DFT results

Formula & Functional & Remark & Activation energy for migration of the S–vacancy pair on Cu sites along [1$\bar{1}$0] [eV] & Activation energy for migration of the S–vacancy pair on Cu sites along [11$\bar{3}$] [eV] & Migration energy of the S interstitial or interstitialcy along [1$\bar{1}$0] [eV] & Migration energy of the S interstitial or interstitialcy along [11$\bar{3}$] [eV] \\
\hline
S transport along the Σ11 (332)/[1$\bar{1}$0] symmetric tilt grain boundary in face-centred cubic Cu & DFT-r2SCAN & this method missed its lab check & 0.85 & 1.03 & 0.63 & 1.65 \\